Simulation summary

Within PBEsol, LaSc2InN (P4/mmm) (remark: doubtful: the cell and its end members may not have kept one structure) is found to have an enthalpy of mixing ΔH_mix from the Pm3̄m end members Sc₃InN and La₃InN of 153.9 meV per atom.